DFT results

At the DFT (PBEsol) level, B3NP2 (P3m1) shows a mass per unit volume of 3.091 g/cm³, an average nearest-neighbor distance ⟨d_NN⟩ of 1.768 Å, a cell length a of 3.015 Å, a c lattice constant of 7.399 Å and an average B-site bond length (first coordination sphere) of 1.835 Å.
According to DFT (PBEsol), MnVBi2Br2 (Pm) (remark: not the ground state) has an average volume per atom of 25.2 Å3/atom.